Simulation summary

formula & symmetry & case & method & remark & change in volume [%] \\
\hline
hexagonal CdS & - & at 1.5 GPa & r2SCAN & - & -2.293 \\
Na$_3$In$_3$SeS$_5$ & P31m & at 2 GPa & HSE06 & - & -3.675 \\
BiAlF$_6$ & R$\bar{3}$ & at 8 GPa & HSE06 & - & -23.03 \\
Mg$_2$ZnO$_3$ & P3m1 & at 3 GPa & r2SCAN & - & -2.172 \\
Ca$_2$PtGaO$_6$ & R$\bar{3}$ & at 4 GPa & r2SCAN & - & -2.123 \\
Al$_3$NP$_2$ & P6$_3$mc & at 5 GPa & HSE06 & - & -4.227 \\
HfSSe & P3m1 & at 1 GPa & r²SCAN+D3(BJ) & - & -2.955 \\
Si$_5$C & P3m1 & at 4 GPa & r2SCAN & - & -3.523 \\
SiS2 & P3221 & at 3 GPa & r2SCAN & - & -6.674 \\
MgZnO$_2$ & P6$_3$mc & at 9 GPa & r2SCAN & - & -5.528 \\
Rb$_2$CdF$_2$Cl$_2$ & I4/mmm & at 1.5 GPa & r2SCAN & - & -4.388 \\
Zr$_2$VFe$_3$ & R$\bar{3}$m & at 12 GPa & r2SCAN & doubtful & -8.066 \\